{"compound": "HfTiAsP", "space_group": "P63mc", "system": "neutral Ti vacancy, 32-atom cell", "method": "DFT (PBEsol)", "N(E) within ~0.4 eV of E_F [states/eV per atom]": 0.418}
{"compound": "LaPt₂PdSi₂", "space_group": "C2/m, monoclinic", "system": "Ir dopant on a Pt site, 1/8 substitution", "method": "HSE06 hybrid DFT", "N(E) within ~0.4 eV of E_F [states/eV per atom]": 0.274}
{"compound": "TaWS₂Te₂", "space_group": "P6̄m2, hexagonal", "method": "rVV10", "remark": "doubtful: a reported test of magnetic order or of stability may not show what is said of it", "N(E) within ~0.4 eV of E_F [states/eV per atom]": 0.677}
{"compound": "Ta2WMoP4", "space_group": "P-6m2", "system": "Nb substituting for Ta, 1 in 8", "method": "DFT-LDA", "N(E) within ~0.4 eV of E_F [states/eV per atom]": 0.427}
{"compound": "TaFe₄In", "space_group": "F4̄3m, cubic", "system": "neutral In-on-Ta antisite defect, calculated in a cell of 24 atoms", "method": "TPSS", "N(E) within ~0.4 eV of E_F [states/eV per atom]": 0.734, "spin polarization ratio near the Fermi energy [%]": -8.24, "cell spin magnetic moment [μ_B]": 29.85, "highest spin magnetic moment among all atomic sites [μ_B]": 2.014}
{"compound": "MnSn₄", "space_group": "Fmmm, orthorhombic", "method": "optPBE-vdW", "N(E) within ~0.4 eV of E_F [states/eV per atom]": 0.591, "highest spin magnetic moment among all atomic sites [μ_B]": 2.441}
{"compound": "Nb₂SSe₃", "space_group": "P6̄m2, hexagonal", "system": "neutral Se vacancy (site 3 of 3), calculated in a cell of 36 atoms", "method": "rVV10", "N(E) within ~0.4 eV of E_F [states/eV per atom]": 0.740}
{"compound": "CaCu₆Si₂", "space_group": "P4/mmm, tetragonal", "system": "Pb dopant on a Si site, 1/8 substitution", "method": "rev-vdW-DF2", "N(E) within ~0.4 eV of E_F [states/eV per atom]": 0.298}
{"compound": "Nb14PtSn", "space_group": "Cmmm", "system": "neutral Sn-on-Nb antisite (site 5 of 6), 32-atom cell", "method": "HSE06 hybrid DFT", "N(E) within ~0.4 eV of E_F [states/eV per atom]": 0.728}
{"compound": "La₆Sb₂AsTe₃", "space_group": "P1̄, triclinic", "system": "neutral As-on-Sb antisite defect, calculated in a cell of 36 atoms", "method": "DFT (PBEsol)", "N(E) within ~0.4 eV of E_F [states/eV per atom]": 0.453}
{"compound": "Ti2Pd2InGa", "space_group": "P-6m2", "method": "r2SCAN meta-GGA", "N(E) within ~0.4 eV of E_F [states/eV per atom]": 0.696}
{"compound": "Mg₂YPd₅", "space_group": "I4/mmm, tetragonal", "system": "In dopant on a Mg site, 1/8 substitution", "method": "DFT (PBEsol)", "N(E) within ~0.4 eV of E_F [states/eV per atom]": 0.341}